DFT results

formula, symmetry, functional, formation energy [eV/atom]
Ru2IrNiSi8, P2/m, PET-OMat-S (machine-learned potential), -0.37